DFT results

Y3CuSnSe7 (P63) by r2SCAN → minimum Cu–Se interatomic distance 2.34 angstrom, minimum Sn–Se interatomic distance 2.53 angstrom, minimum Y–Se interatomic distance 2.85 angstrom
CoNi4Pt (Imma, no. 74) by r2SCAN → closest Ni–Ni contact distance 2.36 angstrom, minimum Co–Ni interatomic distance 2.43 angstrom, minimum Ni–Pt interatomic distance 2.48 angstrom
InGaBr4 (P2/c, no. 13) by r2SCAN+rVV10 → minimum Ga–Br interatomic distance 2.33 angstrom, minimum In–Br interatomic distance 3.21 angstrom
BaLa3Ir (C2/m, no. 12) by r2SCAN → minimum La–Ir interatomic distance 2.79 angstrom, minimum Ba–La interatomic distance 4.14 angstrom
Ca5Ag2Sb (I4/mcm) by r2SCAN → closest Ag–Ag contact distance 2.79 angstrom, minimum Ca–Ag interatomic distance 3.17 angstrom, minimum Ca–Sb interatomic distance 3.37 angstrom
LiAc2TcO6 (P21/c, no. 14) by r2SCAN → minimum Tc–O interatomic distance 1.93 angstrom, minimum Li–O interatomic distance 2.07 angstrom, minimum Ac–O interatomic distance 2.54 angstrom
Ag14ZnAl (Amm2) by r2SCAN → minimum Ag–Al interatomic distance 2.80 angstrom, minimum Ag–Zn interatomic distance 2.80 angstrom, closest Ag–Ag contact distance 2.85 angstrom
KLiPu2O4 (Cmcm, no. 63) by r2SCAN+U → minimum Li–O interatomic distance 1.91 angstrom, minimum Pu–O interatomic distance 2.31 angstrom, minimum K–O interatomic distance 2.91 angstrom
NbRhIr4 (Cmmm, no. 65) by r2SCAN → closest Ir–Ir contact distance 2.69 angstrom, minimum Nb–Ir interatomic distance 2.71 angstrom, minimum Rh–Ir interatomic distance 2.71 angstrom
Sr2(CO3)2Cl (C2/m) by r2SCAN → minimum C–O interatomic distance 1.27 angstrom, minimum Sr–O interatomic distance 2.54 angstrom, minimum C–Cl interatomic distance 3.03 angstrom
Cs2MgMnF6 (R3m, no. 160) by r2SCAN+U → minimum Mg–F interatomic distance 1.98 angstrom, minimum Mn–F interatomic distance 2.10 angstrom, minimum Cs–F interatomic distance 3.01 angstrom
ZnCr2(PO4)2 (C2/c, no. 15) by r2SCAN+U → minimum P–O interatomic distance 1.50 angstrom, minimum Zn–O interatomic distance 1.87 angstrom, minimum Cr–O interatomic distance 1.97 angstrom
YZn9Al2 (I41/amd, no. 141) by r2SCAN → closest Zn–Zn contact distance 2.53 angstrom, minimum Zn–Al interatomic distance 2.59 angstrom, minimum Y–Zn interatomic distance 3.24 angstrom
ZrTiMoIr (F-43m) by r2SCAN → minimum Ti–Ir interatomic distance 2.78 angstrom, minimum Ti–Mo interatomic distance 2.78 angstrom, minimum Zr–Mo interatomic distance 2.78 angstrom
C10H16O2 (Cc) by r2SCAN+rVV10 → minimum H–O interatomic distance 0.98 angstrom, minimum C–H interatomic distance 1.09 angstrom, minimum C–O interatomic distance 1.22 angstrom, closest C–C contact distance 1.51 angstrom
Pt4Sn5 (P63/mmc, no. 194) by r2SCAN → minimum Pt–Sn interatomic distance 2.65 angstrom, closest Pt–Pt contact distance 2.70 angstrom
CeDyHo2N4 (P2/m) by r2SCAN → minimum Ho–N interatomic distance 2.44 angstrom, minimum Ce–N interatomic distance 2.46 angstrom, minimum Dy–N interatomic distance 2.46 angstrom
Na2EuZnSb2 (Pmc21, no. 26) by r2SCAN+rVV10 → minimum Zn–Sb interatomic distance 2.74 angstrom, minimum Na–Sb interatomic distance 3.06 angstrom, minimum Eu–Sb interatomic distance 3.23 angstrom
LiV2O5 (Pnma) by r2SCAN+U → minimum V–O interatomic distance 1.61 angstrom, minimum Li–O interatomic distance 1.96 angstrom
LiNb10O18 (P21/c, no. 14) by r2SCAN → minimum Nb–O interatomic distance 1.91 angstrom, minimum Li–O interatomic distance 2.74 angstrom
TaTe3 (P21/m, no. 11) by r2SCAN+rVV10 → minimum Ta–Te interatomic distance 2.83 angstrom, closest Te–Te contact distance 2.85 angstrom
Mg2Mn3ScS8 (C2/m, no. 12) by r2SCAN → minimum Mn–S interatomic distance 2.35 angstrom, minimum Mg–S interatomic distance 2.43 angstrom, minimum Sc–S interatomic distance 2.54 angstrom
Sr4Sn2Se9 (Pbam, no. 55) by r2SCAN+rVV10 → closest Se–Se contact distance 2.43 angstrom, minimum Sn–Se interatomic distance 2.53 angstrom, minimum Sr–Se interatomic distance 3.13 angstrom
RuPd2Pt9 (P4/mmm, no. 123) by r2SCAN → closest Pt–Pt contact distance 2.75 angstrom, minimum Ru–Pt interatomic distance 2.75 angstrom, minimum Pd–Pt interatomic distance 2.77 angstrom